Computed values

PBEsol gives the Rb2LiAlF6 (11-20) surface (P-3m1, #164) (5.9 Å film) an electron affinity of 1.39 eV.
EV93 predicts that a nanosheet of zirconium tetrafluoride (Ccce, #68) (2 layers) has an electron affinity of 3.54 eV.